Simulation summary

According to r2SCAN+rVV10, the reaction O-H* + HfCp(NMe2)3 → O-Hf(NMe2)3* + CpH (HfCp(NMe2)3 = (cyclopentadienyl)tris(dimethylamido)hafnium) on amorphous HfO2 with 6.7 OH per nm² (1.19 nm² cell) (remark: crowded by its periodic images; one patch of a glass that a learned potential made; other bonds change too) has a Bader charge of the reacting Hf atom at the transition state of 2.45 e.